First-principles data

When Pd8Sb2Ti [C2/m] is calculated with r2SCAN meta-GGA, the R at λ = 450 nm is 58 %, the R at λ = 550 nm is 59 %, the R at λ = 633 nm is 59 % and the R at λ = 650 nm is 58 %. When Ag2AlPd2Sr [Cmmm] is calculated with r2SCAN meta-GGA, the R at λ = 450 nm is 56 %, the R at λ = 550 nm is 62 %, the R at λ = 633 nm is 66 % and the R at λ = 650 nm is 64 %. We ran r2SCAN meta-GGA on CrMn2Zn [P4/mmm] and found that its R at λ = 450 nm is 39 %, its R at λ = 550 nm is 45 %, its R at λ = 633 nm is 49 % and its R at λ = 650 nm is 50 %. We ran r2SCAN meta-GGA on BBa2PPt6 [R-3m] and found that its R at λ = 450 nm is 47 %, its R at λ = 550 nm is 52 %, its R at λ = 633 nm is 54 % and its R at λ = 650 nm is 54 %. We ran r2SCAN meta-GGA on BRh6Ta2 [Fm-3m] and found that its R at λ = 450 nm is 60 %, its R at λ = 550 nm is 58 %, its R at λ = 633 nm is 51 % and its R at λ = 650 nm is 50 %. We ran r2SCAN meta-GGA on Sc6PdP2S3 [C2/m] and found that its R at λ = 450 nm is 33 %, its R at λ = 550 nm is 31 %, its R at λ = 633 nm is 33 % and its R at λ = 650 nm is 35 %. When La5PtTe4 [I4/mmm] is calculated with r²SCAN+rVV10, the R at λ = 450 nm is 25 %, the R at λ = 550 nm is 19 %, the R at λ = 633 nm is 20 % and the R at λ = 650 nm is 20 %. When MgPtRhZr [F-43m] is calculated with r2SCAN meta-GGA, the R at λ = 450 nm is 41 %, the R at λ = 550 nm is 39 %, the R at λ = 633 nm is 39 % and the R at λ = 650 nm is 40 %. When La3Pt7Rh2 [R-3m] is calculated with r2SCAN meta-GGA, the R at λ = 450 nm is 56 %, the R at λ = 550 nm is 61 %, the R at λ = 633 nm is 63 % and the R at λ = 650 nm is 63 %. When HfPd8Sb2 [Immm] is calculated with r2SCAN meta-GGA, the R at λ = 450 nm is 52 %, the R at λ = 550 nm is 52 %, the R at λ = 633 nm is 56 % and the R at λ = 650 nm is 56 %. When BiSnSr [Cm] is calculated with r²SCAN+rVV10, the R at λ = 450 nm is 54 %, the R at λ = 550 nm is 54 %, the R at λ = 633 nm is 54 % and the R at λ = 650 nm is 55 %. We ran r2SCAN meta-GGA on Ga4NiZn [P4/mcc] and found that its R at λ = 450 nm is 71 %, its R at λ = 550 nm is 73 %, its R at λ = 633 nm is 75 % and its R at λ = 650 nm is 75 %.